Calculated properties

CsNaMg2As2 (P4mm); r²SCAN; lowest zone-center optical phonon frequency (negative if imaginary): 58.44 cm-1
Zr5Mo (C2/m), -1.2% biaxial strain in the (001) plane; PET-OMat-S (machine-learned potential); lowest zone-center optical phonon frequency (negative if imaginary): 59.08 cm-1
Gd2BiO2 (I4/mmm), -1% biaxial strain in the (001) plane; GGA-PBEsol; lowest zone-center optical phonon frequency (negative if imaginary): 59.71 cm-1
tetragonal AgRbK2OI2 (I4mm, no. 107); PET-MAD-S 1.6 (machine-learned potential); lowest zone-center optical phonon frequency (negative if imaginary): 14.72 cm-1
monoclinic NbCdCl4 (C2/m, no. 12); r2SCAN+D3(BJ); lowest zone-center optical phonon frequency (negative if imaginary): 29.28 cm-1
rhombohedral PbSiCSn (R3m, no. 160); GGA-PBEsol; lowest zone-center optical phonon frequency (negative if imaginary): 17.70 cm-1
ScAgF4 (P4/mmm); SevenNet-0 (machine-learned potential); lowest zone-center optical phonon frequency (negative if imaginary): 66.45 cm-1
monoclinic ScO2 (C2/m, no. 12), uniaxial strain ε = -1.5% along [100]; GGA-PBEsol; lowest zone-center optical phonon frequency (negative if imaginary): 191.5 cm-1
orthorhombic InAl2NAs2 (Imm2, no. 44), -0.75% biaxial strain parallel to (100); PET-OMat-S (machine-learned potential); lowest zone-center optical phonon frequency (negative if imaginary): 96.41 cm-1
monoclinic AlTaO4 (C2/c, no. 15); GGA-PBEsol; lowest zone-center optical phonon frequency (negative if imaginary): 111.9 cm-1; relative permittivity ε_r (electronic contribution, averaged over directions): 5.137; static refractive index n(0) averaged over directions: 2.267
Ga2Al2N3P (P3m1), +0.8% biaxial strain in the (0001) plane; r²SCAN; lowest zone-center optical phonon frequency (negative if imaginary): 79.86 cm-1
Sn2SSe3 (P-1); rVV10; lowest zone-center optical phonon frequency (negative if imaginary): 51.12 cm-1
tetragonal Cs2CdGeS4 (I-4, no. 82); HSE; lowest zone-center optical phonon frequency (negative if imaginary): 41.16 cm-1
orthorhombic MgSc3O (Pmmm, no. 47); HSE; lowest zone-center optical phonon frequency (negative if imaginary): 151.3 cm-1
monoclinic CoAgTe4 (P2/m, no. 10); HISS; lowest zone-center optical phonon frequency (negative if imaginary): 63.12 cm-1
orthorhombic Sn3PbSi2 (Imm2, no. 44), +1.2% biaxial strain parallel to (100); r²SCAN; lowest zone-center optical phonon frequency (negative if imaginary): 35.38 cm-1
hexagonal CaZnGe (P6_3mc, no. 186), at a pressure of 0.5 GPa; r²SCAN (remark: doubtful: it relaxed to a cell whose proportions differ from the given one's by over 8%); lowest zone-center optical phonon frequency (negative if imaginary): 61.88 cm-1
cubic KAg3ZrSe4 (P-43m, no. 215), uniaxial strain ε = +1.6% along [110]; GGA-PBEsol; lowest zone-center optical phonon frequency (negative if imaginary): 41.44 cm-1
rhombohedral ThCdNAs (R-3m, no. 166), uniaxial strain ε = -0.75% along [11-20]; SevenNet-0+D3(BJ) (machine-learned potential); lowest zone-center optical phonon frequency (negative if imaginary): 56.03 cm-1
ZrSn2Se4Te2 (P3m1), +0.75% biaxial strain in the (0001) plane; rVV10; lowest zone-center optical phonon frequency (negative if imaginary): 15.30 cm-1
trigonal Cu3Rh4Ge2 (P-3m1, no. 164); MACE-MPA-0 (machine-learned potential); lowest zone-center optical phonon frequency (negative if imaginary): 87.33 cm-1
TiCuAl2 (P4/mmm), on the lattice of ScCuAl2; r²SCAN; lowest zone-center optical phonon frequency (negative if imaginary): 114.0 cm-1
K4Ta3NbO12 (Im-3m); SevenNet-0 (machine-learned potential); lowest zone-center optical phonon frequency (negative if imaginary): -112.3 cm-1
hexagonal Ta2Al (P-62m, no. 189); HSE; lowest zone-center optical phonon frequency (negative if imaginary): -135.8 cm-1